Simulation summary

Calculations on Ta2ZnC [P63/mmc, hexagonal] with r2SCAN yield a colour CIELAB (L*) of 77, a colour CIELAB (a*) of 0.00, a colour CIELAB (b*) of 10 and a colour CIELAB (C*) of 10.
With r2SCAN, we obtain for Sr3Pt4In4 [Immm, orthorhombic] a colour CIELAB (L*) of 77, a colour CIELAB (a*) of 2, a colour CIELAB (b*) of 11 and a colour CIELAB (C*) of 11.
Calculations on CaSc2MgAu4 [R-3m, rhombohedral] with r2SCAN yield a colour CIELAB (L*) of 78, a colour CIELAB (a*) of 1, a colour CIELAB (b*) of 9 and a colour CIELAB (C*) of 9.
Calculations on RuIrB2 [P-6m2] with r2SCAN yield a colour CIELAB (L*) of 72, a colour CIELAB (a*) of -1, a colour CIELAB (b*) of 6 and a colour CIELAB (C*) of 6.
With r2SCAN, we obtain for Ti4Ir5Cu [P4/mmm, tetragonal] a colour CIELAB (L*) of 78, a colour CIELAB (a*) of -1, a colour CIELAB (b*) of -2 and a colour CIELAB (C*) of 2.
With r2SCAN, we obtain for Sr2Mg2Au [C2/c, monoclinic] a colour CIELAB (L*) of 84, a colour CIELAB (a*) of -2, a colour CIELAB (b*) of 4 and a colour CIELAB (C*) of 5.
With r2SCAN, we obtain for ZrRuAl [Pnma, orthorhombic] a colour CIELAB (L*) of 80, a colour CIELAB (a*) of 0.00, a colour CIELAB (b*) of -3 and a colour CIELAB (C*) of 3.
Calculations on CaMg11Al [C2/m, monoclinic] with r2SCAN yield a colour CIELAB (L*) of 93, a colour CIELAB (a*) of 0.00, a colour CIELAB (b*) of 0.00 and a colour CIELAB (C*) of 0.00.